First-principles data

Compound & System & Theory & Remark & Mean adsorption energy per O atom (O taken from gaseous H2O minus H2, negative if exothermic) [eV] \\
\hline
layer of atomic O on the Si-terminated hexagonal MoSi2(10-11) surface & 5.6 O/nm² & RPBE on rescaled rev-vdW-DF2 geometries & the same calculation in rev-vdW-DF2 missed its lab check on pure metals & -0.84 \\